Computed values

anatase TiO2 (I41/amd), Pb on Ti's site, in the growth that favours it most, with chemical potentials relative to the elements of -1.73 eV for Pb and -7.8 eV for Ti / r2SCAN with HSE06 band edges (remark: not checked against measurements) / formation energy with Fermi level at valence band top (charge 0) 2.10 eV / formation energy with Fermi level in mid gap 2.10 eV
InAl7N8 (Cm), Na on In's site, an ordered alloy, with chemical potentials relative to the elements of -0.84 eV for Na and 0 eV for In / r2SCAN with HSE06 band edges (remark: an unsure finite-size correction; not checked against measurements) / formation energy with Fermi level at valence band top (charge -2) 8.35 eV